Calculated properties

ScCu<sub>2</sub>Si<sub>2</sub> (P4/nmm, no. 129); DFT (r2SCAN); density of states N(E) averaged over approximately E<sub>F</sub> ± 0.4 eV 0.276 states/eV per atom
Hf<sub>5</sub>ZrCoIn<sub>2</sub> (Amm2, no. 38); DFT-PBEsol; density of states N(E) averaged over approximately E<sub>F</sub> ± 0.4 eV 1.015 states/eV per atom; mixing energy relative to Zr<sub>6</sub>CoIn<sub>2</sub> and Hf<sub>6</sub>CoIn<sub>2</sub> in the P-62m structure 8.691 meV atom⁻¹
famatinite-type Cu<sub>3</sub>SbSe<sub>4</sub>, point defect Na<sub>Cu</sub> (site 2 of 2), 1 in 12; MS-PBEl; density of states N(E) averaged over approximately E<sub>F</sub> ± 0.4 eV 0.328 states/eV per atom
Y<sub>3</sub>Se<sub>2</sub> (P-3m1, no. 164); rMS-RPBEl; density of states N(E) averaged over approximately E<sub>F</sub> ± 0.4 eV 0.696 states/eV per atom
SrCoSi (P4/nmm, no. 129), neutral point defect Va<sub>Sr</sub>, 24-atom cell; DFT-PBEsol; density of states N(E) averaged over approximately E<sub>F</sub> ± 0.4 eV 0.642 states/eV per atom
HfFeB<sub>4</sub> (Cmmm, no. 65); r2SCAN+SOC; density of states N(E) averaged over approximately E<sub>F</sub> ± 0.4 eV 0.308 states/eV per atom
Pd2AgZn (Fm-3m), Pt substituting for Pd, 1 in 16; HISS; density of states N(E) averaged over approximately E<sub>F</sub> ± 0.4 eV 0.170 states/eV per atom
ZrAuGa<sub>2</sub> (P4/mmm, no. 123), neutral point defect Va<sub>Au</sub>, 32-atom cell; DFT (r2SCAN); density of states N(E) averaged over approximately E<sub>F</sub> ± 0.4 eV 0.391 states/eV per atom
SrIr<sub>2</sub>GaSn (Cmme, no. 67); DFT (r2SCAN); density of states N(E) averaged over approximately E<sub>F</sub> ± 0.4 eV 0.409 states/eV per atom
Sc<sub>3</sub>TaNb<sub>2</sub>C<sub>6</sub> (C2/m, no. 12), neutral point defect Va<sub>C</sub> (site 2 of 2), 36-atom cell; DFT (r2SCAN); density of states N(E) averaged over approximately E<sub>F</sub> ± 0.4 eV 0.197 states/eV per atom
HfTiNi<sub>2</sub>Ge<sub>4</sub> (P4mm, no. 99), point defect Zr<sub>Hf</sub>, 1 in 4; HISS; density of states N(E) averaged over approximately E<sub>F</sub> ± 0.4 eV 0.437 states/eV per atom
NbPd<sub>6</sub>Cu (P4/mmm, no. 123), neutral point defect Cu<sub>Pd</sub> (next to 4 Cu and 8 Pd), 32-atom cell; OFR2; density of states N(E) averaged over approximately E<sub>F</sub> ± 0.4 eV 0.706 states/eV per atom